Formula & Case & Theory & Remark & E$_{seg}$,min (from a bulk Ru substitutional site, negative if bound) [eV] \\
\hline
In solute at the Σ7(21$\bar{3}$0)[0001] STGB in hcp Ru & 1 solute atom per 0.61 nm² & RPBE & the same calculation in r2SCAN missed its lab check & -1.75 \\